Within r2SCAN+U, NaTlUCl₆ in P-31c, no. 163 is found to have an in-plane electron effective mass m*ab of 30 m_0 and an electron effective mass me* along the c direction of 38 m_0.
K₂NaErBr₆ in P2₁/c, no. 14 was studied in r2SCAN+rVV10, where its conduction-band effective mass along b equals 5.0 m_0, its me* at 4° from c equals 8.7 m_0 and its effective electron mass at 4° to the a* axis equals 10 m_0.
C₁₂H₁₄N₄O₂ in P2₁/c, no. 14 was studied in r2SCAN+rVV10, where its conduction-band effective mass along b equals 2.8 m_0, its effective electron mass at 8° to the a* axis equals 3.7 m_0 and its me* at 8° from c equals 5.9 m_0.
Ba₂VSi₂O₈ in P4bm, no. 100 was studied in r2SCAN+U, where its in-plane electron effective mass m*ab equals 38 m_0.
Within r2SCAN+rVV10, LiGdTe₂ in R-3m, no. 166 is found to have an in-plane electron effective mass m*ab of 0.41 m_0 and an electron effective mass me* along the c direction of 0.52 m_0.
Within DFT-r2SCAN, K₃Sr₂AmO₆ in C2/m, no. 12 is found to have a me* (7° from [10−1]) of 5.3 m_0, a me* (5° from [101]) of 7.3 m_0 and a conduction-band effective mass along b of 8.8 m_0.
MgFe2Br8 in C2/m was studied in r2SCAN+U+rVV10, where its electron effective mass me* along the c direction equals 9.9 m_0 and its conduction-band effective mass along b equals 10 m_0.
RbAgAl₂Cl₈ in P-3, no. 147 was studied in r2SCAN+rVV10, where its in-plane electron effective mass m*ab equals 0.49 m_0 and its electron effective mass me* along the c direction equals 0.47 m_0.
Cs₂LaLuS₄ in P-3m1, no. 164 was studied in r2SCAN+rVV10, where its in-plane electron effective mass m*ab equals 0.56 m_0 and its electron effective mass me* along the c direction equals 0.79 m_0.
Within DFT-r2SCAN, SnNb(PO₄)₃ in R3c, no. 161 is found to have an in-plane electron effective mass m*ab of 3.0 m_0 and an electron effective mass me* along the c direction of 2.7 m_0.
Within r2SCAN+rVV10, Ba₂Mg₂Sb₂O in P6₃/mmc, no. 194 is found to have an in-plane electron effective mass m*ab of 0.25 m_0 and an electron effective mass me* along the c direction of 0.67 m_0.
Within DFT-r2SCAN, Am(OH)₂Cl in P2₁/m, no. 11 is found to have a conduction-band effective mass along b of 12 m_0.
Pr3EuAl4O12 in C2 was studied in DFT-r2SCAN, where its electron effective mass in a direction tilted 2 degrees from the a axis equals 5.0 m_0 and its conduction-band effective mass along b equals 16 m_0.
C₂₄H₂₆N₄O₁₄Zn in P-1, no. 2 was studied in r2SCAN+rVV10, where its electron effective mass along [110] equals 7.1 m_0.
Within r2SCAN+U, Mg₃MnO₄ in I4/mmm, no. 139 is found to have an in-plane electron effective mass m*ab of 0.35 m_0 and an electron effective mass me* along the c direction of 0.36 m_0.
Na2MgUS4 in P2/m was studied in DFT-r2SCAN, where its effective electron mass in the a direction equals 1.8 m_0, its conduction-band effective mass along b equals 2.5 m_0 and its out-of-plane (⊥ ab) electron effective mass m* equals 33 m_0.
Ba₃SiI₂ in Fddd, no. 70 was studied in r2SCAN+rVV10, where its conduction-band effective mass along b equals 0.40 m_0, its effective electron mass in the a direction equals 0.44 m_0 and its electron effective mass me* along the c direction equals 0.48 m_0.
YAuTe₂ in P-42₁m, no. 113 was studied in r2SCAN+rVV10, where its in-plane electron effective mass m*ab equals 0.21 m_0 and its electron effective mass me* along the c direction equals 0.76 m_0.
Within DFT-r2SCAN, orthorhombic barium fluoride is found to have a conduction-band effective mass along b of 0.63 m_0, an electron effective mass me* along the c direction of 0.88 m_0 and an effective electron mass in the a direction of 0.90 m_0.
(C₁₀H₁₀N₂I)(PF₆) in C2/m, no. 12 was studied in r2SCAN+rVV10, where its effective electron mass in the a direction equals 1.3 m_0 and its conduction-band effective mass along b equals 11 m_0.
Within DFT-r2SCAN, potassium yttrium sulfate in P-3, no. 147 is found to have an in-plane electron effective mass m*ab of 2.2 m_0 and an electron effective mass me* along the c direction of 9.6 m_0.
HgNpO2(TeO3)2 in C2/m was studied in r2SCAN+rVV10, where its conduction-band effective mass along b equals 1.6 m_0.
Within r2SCAN+rVV10, PbThTe₃ in P2₁/m, no. 11 is found to have a conduction-band effective mass along b of 0.75 m_0, an electron effective mass in a direction tilted 7 degrees from the a axis of 1.3 m_0 and a me* at 7° from the ab-plane normal of 2.2 m_0.
Within DFT-r2SCAN, La₄SiO₈ in Pnma, no. 62 is found to have an electron effective mass me* along the c direction of 2.7 m_0, a conduction-band effective mass along b of 7.2 m_0 and an effective electron mass in the a direction of 20 m_0.